First-principles data

* triclinic NpRbH2Br8 in P-1, No. 2: r²SCAN+rVV10 VBM-referenced center of mass of the occupied H 1s partial DOS -5.14 eV, Br 4p orbital occupancy per atom 5.2, VBM-referenced center of mass of the occupied Br 4p partial DOS -1.66 eV
* orthorhombic Bi2Te3 (dibismuth tritelluride) in Fmm2, No. 42: r²SCAN+rVV10 VBM-referenced center of mass of the occupied Te 5p partial DOS -2.26 eV
* Zn2Sn2AsP3 in C2: DFT (r2SCAN) VBM-referenced center of mass of the occupied As 4s partial DOS -10.78 eV, As 4p orbital occupancy per atom 4.0, VBM-referenced center of mass of the occupied As 4p partial DOS -2.70 eV, P 3p orbital occupancy per atom 4.1, VBM-referenced center of mass of the occupied P 3p partial DOS -3.01 eV
* monoclinic Pb3SbCl3 in P21/m, No. 11: r²SCAN+rVV10 VBM-referenced center of mass of the occupied Sb 5p partial DOS -2.01 eV, Cl 3p orbital occupancy per atom 5.5, VBM-referenced center of mass of the occupied Cl 3p partial DOS -3.85 eV
* triclinic GaCdCl4 in P-1, No. 2: r²SCAN+rVV10 VBM-referenced center of mass of the occupied Cl 3p partial DOS -3.02 eV
* tetragonal EuCaRb2P2 in P-4m2, No. 115: r²SCAN+rVV10 VBM-referenced center of mass of the occupied P 3p partial DOS -2.26 eV
* trigonal PaKRbBr6 in P-31c, No. 163: r²SCAN+rVV10 VBM-referenced center of mass of the occupied Pa 5f partial DOS -1.31 eV, Br 4p orbital occupancy per atom 5.4, VBM-referenced center of mass of the occupied Br 4p partial DOS -3.30 eV
* monoclinic In2TlKI4 in P2/m, No. 10: r²SCAN+rVV10 VBM-referenced center of mass of the occupied In 5s partial DOS -3.03 eV, In 5p orbital occupancy per atom 1.0, I 5p orbital occupancy per atom 5.3, VBM-referenced center of mass of the occupied I 5p partial DOS -2.33 eV
* monoclinic HgPbCsBr3 in C2/m, No. 12: r²SCAN+rVV10 VBM-referenced center of mass of the occupied Hg 5d partial DOS -4.93 eV, Br 4p orbital occupancy per atom 5.5, VBM-referenced center of mass of the occupied Br 4p partial DOS -1.95 eV
* Cs2InGaS4 in Fddd: r²SCAN+rVV10 VBM-referenced center of mass of the occupied Ga 4s partial DOS -6.72 eV, Ga 4p orbital occupancy per atom 1.7, S 3p orbital occupancy per atom 4.8, VBM-referenced center of mass of the occupied S 3p partial DOS -1.38 eV
* triclinic Te2S3Cl in P-1, No. 2: r²SCAN+rVV10 VBM-referenced center of mass of the occupied Cl 3p partial DOS -2.62 eV
* triclinic InCsBr3 in P-1, No. 2: r²SCAN+rVV10 VBM-referenced center of mass of the occupied Br 4p partial DOS -1.41 eV
* InSb (indium monoantimonide): r²SCAN+rVV10 VBM-referenced center of mass of the occupied Sb 5p partial DOS -2.54 eV
* tetragonal HfK2I2Br4 in I4/mmm, No. 139: r²SCAN+rVV10 VBM-referenced center of mass of the occupied Br 4p partial DOS -1.82 eV
* trigonal NbHgCsCl6 in P312, No. 149: r²SCAN+rVV10 VBM-referenced center of mass of the occupied Cl 3p partial DOS -2.96 eV
* monoclinic BiAgSrTe3 in P21/m, No. 11: r²SCAN+rVV10 VBM-referenced center of mass of the occupied Te 5s partial DOS -10.77 eV, Te 5p orbital occupancy per atom 4.8, VBM-referenced center of mass of the occupied Te 5p partial DOS -2.25 eV